DFT results

amorphous In-Ga-Zn-O (In:Ga:Zn = 1:1:2), In atom (bonded to 6 O at 2.04 to 2.30 Å), quenched structure 2, no defects; LAK on r2SCAN geometries (remark: such values missed their lab check, which had only other elements; a learned potential made the glass); quadrupole coupling C_Q of ¹¹⁵In: -298 MHz
gaseous PtBr, name: platinum monobromide; CCSD(T)//ωB97X-D3(BJ) (remark: not checked against measurements; includes a large, rough spin-orbit shift); vertical ionization energy: 9.29 eV; vertical electron affinity: 2.41 eV; adiabatic electron affinity: 2.41 eV; anion vertical detachment energy: 2.41 eV
α-quartz silica (space group No. 154), Al dopant on a Si site paired with a H interstitial defect, charge +1, spin 1/2, about C1 symmetry, nucleus: Al with 4 O at 1.66 to 1.83 Å, part of the defect, 1.76 Å from the atom with the most spin; r2SCAN on HSE06 geometries (remark: HSE06, which gave the structure, may spread the hole too far; the isotropic part lacks core polarization); isotropic ²⁷Al hyperfine coupling a: -26.8 MHz; axial ²⁷Al hyperfine coupling b (A∥ = a + 2b): 0.60 MHz
gas-phase protolysis CoCp(CO)2 + HCOOH → Co(HCOO)(CO)2 + CpH; transition-state theory with Eckart tunneling on PBE0-D3(BJ)//ωB97X-D3(BJ) (remark: the same calculation in ωB97M-V missed its lab check on rates; needs a change of spin, so may be far slower); log10 of the rate constant in cm³ molecule⁻¹ s⁻¹ (100 °C, triplet path, high-pressure limit): -21.6; log10 of the rate constant in cm³ molecule⁻¹ s⁻¹ (200 °C, triplet path, high-pressure limit): -19.9; log10 of the rate constant in cm³ molecule⁻¹ s⁻¹ (300 °C, triplet path, high-pressure limit): -18.7; log10 of the rate constant in cm³ molecule⁻¹ s⁻¹ (400 °C, triplet path, high-pressure limit): -17.9
bare Mo(110), inhibitor layer of trimethylamine (bound by NMe3 → C3H8N* + ½ H2), 1.54 nm² cell; rev-vdW-DF2//r2SCAN+rVV10 (remark: r2SCAN+rVV10 missed its lab check on layers' densities and losses; its electronic state is in doubt); reaction energy per added molecule (from 0 to 0.7 per nm²): -1.29 eV; reaction energy per added molecule (from 0.7 to 1.3 per nm²): -1.08 eV; reaction energy per added molecule (from 1.3 to 2 per nm²): -0.88 eV; reaction energy per added molecule (from 2 to 2.6 per nm²): -0.84 eV; reaction energy per added molecule (from 2.6 to 3.3 per nm²): -0.55 eV; reaction energy per added molecule (from 3.3 to 3.9 per nm²): 0.08 eV
NI(g) + e⁻ → N(g) + I⁻(g); CCSD(T)//ωB97X-D3(BJ) (remark: not checked against measurements); thermochemical threshold energy at 0 K: -1.41 eV
CoCl2(10-14), reaction Co(CH3CN)* + 2 Cl* → Co vacancy + CoCl2(CH3CN)(g) at a top Co atom (originally bonded to 5 Cl), 1.49 nm² surface cell; rev-vdW-DF2//r2SCAN+rVV10 (remark: not checked against measurements); desorption energy of the etch product: 1.87 eV
intermetallic Al3Lu (space group No. 221), Lu-site vacancy; r²SCAN; relaxation volume (108-site supercell): -8.5 Å³
amorphous InGaZnO4 generated with a cooling rate of 270 K/ps, Ga atom (neighbours O at 1.82, 1.87 and 1.91 Å; H at 1.55 Å; nearest metal Ga at 3.12 Å; 1.55 Å from the defect) at an O vacancy holding one H (charge -1; as H on metal; the missing O was bonded to 1 In, 1 Ga and 2 Zn; nearest metals Ga at 1.9 Å, Zn at 2.4 Å, Zn at 2.5 Å, In at 2.9 Å and Ga at 3.4 Å); r²SCAN (remark: such values missed their lab check; a learned potential made the glass; it may ionize in a larger cell; metals trap two of the electrons, and in HSE06 such forms are almost never as stable as charge +1; the sign means little, as η is near 1); quadrupole coupling C_Q of ⁷¹Ga: -24.2 MHz; field-gradient asymmetry η: 0.97
hcp Ru asymmetric 22° GB (10 -9 -1 7)/(5 -11 6 7) with interstitial O, site ranked 114 of 136 by stability with a machine-learned interatomic potential (1 = most stable), 0.84 solute atoms/nm²; r2SCAN + Landauer transport (remark: this method missed its lab check on pure metals' clean boundaries); specific resistance added to the clean boundary's: 0.071 fΩ m²; specific resistance: 0.734 fΩ m²; mean electron reflection probability (incident from the (10 -9 -1 7) grain): 53.3 %; mean electron reflection probability (incident from the (5 -11 6 7) grain): 54.4 %; Landauer conductance per area: 0.7338 ×10¹⁵ S/m²
dissociative electron ionisation of an isolated SbCl2Br molecule into SbClBr⁺, atomic chlorine and 2 outgoing electrons; PBE0-D3(BJ)//ωB97X-D3(BJ) (remark: not checked against measurements); thermochemical threshold energy at 0 K: 11.53 eV
single Cu atom adsorbed on Rh(111) at a biaxial strain of −3%; RPBE (remark: not checked against measurements); hopping diffusion barrier in the easiest direction: 0.092 eV
regular Hf-O bond near the interface of monoclinic HfO2(001) on amorphous SiO2, 0.3 Å into the monoclinic HfO2 from interface 1, total charge 0, reaction: Hf-O + NH3 → Hf-NH2 + H-O; HISS (remark: one path at one site in one model; not checked against measurements); energy of the initial state relative to the neutral site alone and NH3 in the gas: -0.87 eV; energy of the transition state relative to the neutral site alone and NH3 in the gas: 1.50 eV; energy of the final state relative to the neutral site alone and NH3 in the gas: 0.62 eV
aqueous cleavage of the Si-O bond of SiF2-O in the ring SiF2O(SiH2O)3 (a cluster model of SiO2) by HF with H3O⁺, 3 additional explicit water molecules, 1 M preassociated etchant, associative pathway; ωB97M-V/C-PCM//B3LYP-D4 (remark: this method missed its lab check; the change with temperature is unreliable); log10 of the Eyring rate per bond in s⁻¹ (80 °C, 1 mol/L of preassociated etchant): 0.2
vanadium pentafluoride (space group No. 62); optB88-vdW//rev-vdW-DF2 (remark: not checked against measurements; has imaginary modes); harmonic enthalpy of formation at 298 K (from solid V and F2 gas at 1 bar): -2.829 eV/atom
the reaction Al(C2H5)(Cp)* → Al(Cp)* + C2H5* on Al-terminated θ-CuAl2(001); rev-vdW-DF2 (remark: this method puts whole depositions too far uphill; a bond is so stretched that an adsorbate may be little more than its pieces); reaction energy (each species adsorbed separately): -0.04 eV
CuCl2(001), reaction Cu* + 2 Cl* + CH3OH(g) → Cu vacancy + CuCl(OCH3)(g) + HCl(g) at a top Cu atom (originally bonded to 4 Cl), 1.67 nm² cell; HSE06-D3(BJ)//r2SCAN+rVV10 (remark: r2SCAN+rVV10 missed its lab check on which materials etch; a lower magnetic state may exist; its electronic state is in doubt); overall reaction energy per atom removed: 4.37 eV
Ta_W–H_ad complex in free-standing monolayer 2H-WSe2; rev-vdW-DF2 (remark: the same atoms are lower as another defect; not checked against measurements); formation energy when neutral (from bcc Ta, H2 gas and bcc W): 0.01 eV
aqueous Si–N bond cleavage by HF and H3O⁺ at a SiF-NH corner site of the Si4(NH)6 cage model of silicon nitride (other corners H-terminated), 3 more waters included explicitly, 1 mol dm⁻³ etchant with its components already associated, proceeds associatively, not by the lowest path found; ωB97M-V/C-PCM//B3LYP-D4 (remark: this method missed its lab check; ωB97M-V's Si-N barriers are far below those from measured etch rates); Gibbs energy barrier at 25 °C (largest rise from the reactants or any minimum reached first): 25.1 kJ/mol
Cr(acac)3 in the solid state, molecular crystal in the P21/c structure, primitive cell of 4 formula units; rev-vdW-DF2 (remark: this method missed its lab check on differences between like compounds; melting and decomposition are ignored; this method overstates metal-organics' vapor pressures, on average over tenfold; this functional's sublimation energies depend on the pseudopotentials); log10 of the vapor pressure in Pa (25 °C): -4.4; log10 of the vapor pressure in Pa (75 °C): -1.0; log10 of the vapor pressure in Pa (125 °C): 1.6; log10 of the vapor pressure in Pa (175 °C): 3.6; sublimation temperature at a vapor pressure of 1 Torr: 410 K
orthorhombic tantalum(V) nitride, F interstitial defect, chemical potentials referenced to the elemental phases; r2SCAN with HSE06 band edges (remark: a lower state may be missing; the guest may have taken a host atom's site; not checked against measurements); formation energy with Fermi level in mid gap: -2.07 eV; most stable charge with Fermi level in mid gap: 1 e
hydroxylated monoclinic HfO2(-111) surface (2.3 terminal OH/nm², 2.3 bridging OH/nm²), C atom (bonded to 2 H, C and Ru, and to Hf of the surface) of intact adsorbed (2,4-dimethylpentadienyl)(ethylcyclopentadienyl)ruthenium, 0.76 nm⁻² coverage; PBEsol ΔSCF on r2SCAN+rVV10 geometries (remark: its lab check passed, but had no case like this); core-level C 1s binding energy (from the vacuum level of the adsorbate-free surface, calibrated to one measured line): 288.97 eV
aqueous conversion of [WO(O2)2(OH)2]²⁻ (distorted pentagonal bipyramidal, singlet, ligand bound by 4 O) to [WO2(O2)2]²⁻ (pentagonal pyramidal, singlet, ligand bound by 4 O), balanced by liquid water; ligand, in any protonation state: peroxide; PBE0-D3(BJ)/SMD//B3LYP-D4 with no outer waters (remark: not checked against measurements); standard Gibbs energy change at 25 °C: -14.8 kJ/mol
AlN with 33.3% cation-site Lu doping in the layered-hexagonal (h-BN-type) phase, layers held planar, +2% biaxial strain relative to the wurtzite phase's (0001) plane, one Al32Lu16N48 SQS cell; r2SCAN+rVV10; effective coordination number of Al: 3.7; mean bond length of Al: 1.905 Å; effective coordination number of Lu: 4.5; mean bond length of Lu: 2.159 Å; effective coordination number of N: 3.6; mean bond length of N: 1.961 Å